At the r2SCAN+rVV10 level, Mg_4/Ge(100)-p(2×2), clean, asymmetric dimers (lowest-energy non-flat-lying structure) (remark: may include a change of the surface itself; an atom lies within the surface) shows a shortest Mg-Mg distance in the cluster of 2.88 angstrom, a min. distance to a surface germanium atom of 2.55 angstrom, a μ_spin(cluster), Hirshfeld of 0.0 μB and an adhesion energy from a single-point free-cluster reference at the supported geometry (positive if bound) of 6.14 eV.